Computed values

## amorphous Si3N4 with 4.3 NH2 and 4.3 NH per nm², tricarbonyl(trimethylenemethane)ruthenium adsorbed on a full inhibitor layer of pinacolborane (bound by HBpin + H* → BC6H12O2* + H2; 1.7 per nm²), less one molecule per cell,, 1.16 nm² cell
ωB97M-V//r2SCAN+rVV10 results
remark: not checked against measurements; one patch of a glass that a learned potential made; the slab has a lower form
molecular ΔE_ads (negative for binding): -0.89 eV